First-principles data

Task: estimate the HSE result for Zn on the Mg site in MgZrPtPd [F-43m] (1/8 substitution).
Answer: electronic density of states near the Fermi level (within about 0.4 eV) 0.488 states/eV per atom

Q: What does GGA-PBEsol give for a neutral missing Zr atom (site 2 of 2) in Zr2Ti2CrN5 [I4mm] (simulation box of 50 atoms) (remark: not the ground state)?
A: The electronic density of states near the Fermi level (within about 0.4 eV) is 0.358 states/eV per atom, the spin polarisation near the Fermi level is 2.71 % and the highest spin magnetic moment among all atomic sites is 2.249 μB.

Task: estimate the HSE result for Hf14ReTe10 [I4/m].
Answer: electronic density of states near the Fermi level (within about 0.4 eV) 0.315 states/eV per atom

Q: What does r²SCAN give for the (110) surface of La3Pd [Cmcm] (11.0 Å film)?
A: The electronic density of states near the Fermi level (within about 0.4 eV) is 1.237 states/eV per atom.